DFT results

When the (100) surface of Sr7In3N2 in Cmmm is calculated with r2SCAN, the surface energy γ is 0.57 J m⁻².
When the (011) surface of MnOs in Pmma, No. 51 is calculated with r2SCAN, the surface energy γ is 2.37 J m⁻².
When the (001) surface of ZnSiBi2 in I-42d, No. 122 is calculated with r2SCAN+rVV10, the surface energy γ is 0.64 J m⁻².
We ran r2SCAN+rVV10 on the (010) surface of Pd5ZnAl2 in Pbam, No. 55 and found that its surface energy γ is 1.98 J m⁻².
When the (100) surface of Ca5B3N6 in Im-3m, No. 229 is calculated with r2SCAN+rVV10, the surface energy γ is 0.75 J m⁻².
When the (110) surface of MgRu2O6 in P42/mnm, No. 136 is calculated with r2SCAN, the surface energy γ is 1.13 J m⁻².
When the (310) surface of Sc4TiN4 in I4/m, No. 87 is calculated with r2SCAN, the surface energy γ is 1.46 J m⁻².
When the (101) surface of Ba2ZnS3 in Pnma, No. 62 is calculated with r2SCAN, the surface energy γ is 0.55 J m⁻².
When the (111) surface of AuCd3 in Pm-3m, No. 221 is calculated with r2SCAN, the surface energy γ is 0.45 J m⁻².
When the (100) surface of CaCu2O2 in I41/amd, No. 141 is calculated with r2SCAN (remark: may be polar), the surface energy γ is 0.98 J m⁻².
When the (100) surface of BiInTa2O8 in P2/c, No. 13 is calculated with r2SCAN+rVV10, the surface energy γ is 0.89 J m⁻².
When the (11-28) surface of GdCdSn in P63/mmc, No. 194 is calculated with r2SCAN, the surface energy γ is 0.96 J m⁻².
When the (110) surface of ScNb4C4 in I4/m is calculated with r2SCAN, the surface energy γ is 2.36 J m⁻².
We ran r2SCAN on the (101) surface of Bi2MnSe4 in C2/m, No. 12 and found that its surface energy γ is 0.34 J m⁻².
We ran r2SCAN on the (103) surface of Fe4CoSi in P4/mmm, No. 123 and found that its surface energy γ is 2.36 J m⁻².
We ran r2SCAN on the (11-20) surface of Nb2MnFe3 in P63/mmc, No. 194 and found that its surface energy γ is 2.62 J m⁻².
When the (1-21) surface of HgC4F6 in P-1, No. 2 is calculated with r2SCAN+rVV10, the surface energy γ is 0.19 J m⁻².
We ran r2SCAN+rVV10 on the (210) surface of LaTeCl in Pnma and found that its surface energy γ is 0.62 J m⁻².
We ran r2SCAN on the (010) surface of Y2FeCrO6 in P21/c, No. 14 and found that its surface energy γ is 1.50 J m⁻².
When the (102) surface of ScTiGe4 in Amm2, No. 38 is calculated with r2SCAN, the surface energy γ is 1.11 J m⁻².
We ran r2SCAN on the (102) surface of chalcopyrite AgAlSe2 in I-42d, No. 122 and found that its surface energy γ is 0.46 J m⁻².
When the (110) surface of Sr3Bi5O12 in Ia-3d is calculated with r2SCAN, the surface energy γ is 0.13 J m⁻².
We ran r2SCAN on the (010) surface of SrAl2O4 in P21/c, No. 14 and found that its surface energy γ is 1.47 J m⁻².
When the (100) surface of Mg3HgTe4 in P-43m, No. 215 is calculated with r2SCAN+rVV10, the surface energy γ is 0.44 J m⁻².
When the (110) surface of Ga7AlSb8 in F-43m, No. 216 is calculated with r2SCAN+rVV10, the surface energy γ is 0.70 J m⁻².
When the (101) surface of AgZn2AlSe4 in I-42m, No. 121 is calculated with r2SCAN, the surface energy γ is 0.45 J m⁻².
When the (0001) surface of YZnPO in R-3m, No. 166 is calculated with r2SCAN+rVV10, the surface energy γ is 0.72 J m⁻².
We ran r2SCAN+rVV10 on the (10-1) surface of SrCuSbOSe2 in P21/m, No. 11 and found that its surface energy γ is 0.45 J m⁻².
When the (0001) surface of Mg2Al2Se3S2 in P-3m1, No. 164 is calculated with r2SCAN+rVV10, the surface energy γ is 0.12 J m⁻².
When the (0001) surface of Pt3Au2 in R-3m, No. 166 is calculated with r2SCAN, the surface energy γ is 1.24 J m⁻².
We ran r2SCAN on the (102) surface of LiZn3Ga in P21/m, No. 11 and found that its surface energy γ is 0.80 J m⁻².
When the (011) surface of Tc3Fe13 in Amm2, No. 38 is calculated with r2SCAN, the surface energy γ is 2.68 J m⁻².